Computed values

1. Cl9 Cs1 Hf2 (space group #13): GW (G0W0 from r2SCAN) calculated band gap 6.77 eV